Calculated properties

The initial uptake of MoOCl4 with no inhibitor on TiN(111), with a full layer of NH in the places of the next N versus amorphous SiO2 with 4.1 OH per nm² (precursor at 10 Pa) was studied in transition-state theory on rev-vdW-DF2//r²SCAN+rVV10 (no better than guessing on published processes) (remark: this method missed its lab check on sticking probabilities; first steps on ideal surfaces, not a film's selectivity; one patch of a glass that a learned potential made; the limits are for a further step that takes 1 s or no time; the slab has a lower form; this approach missed its lab check on selectivity; uptake on NH-covered TiN may be too high), where its lower limit of log10 of the uptake rate on NH-covered TiN over that on SiO2 (550 °C) equals 1.4 and its upper limit of log10 of the uptake rate on NH-covered TiN over that on SiO2 (550 °C) equals 3.2.